Computed values

[r2SCAN on r2SCAN+rVV10 geometries] α-cristobalite SiO2(101) surface with 4.9 single silanol groups per nm², surface O atom (bonded to H and Si, and to Al of the adsorbate; 0.1 Å above the adsorbate-free surface's top heavy atom) beside intact adsorbed AlCl, surface coverage 0.61 nm⁻² (remark: at best metastable, as a reacted form is lower): Bader charge of O (ground state) = -1.57 e, Bader charge of O (with the core hole, counting its charge) = -1.11 e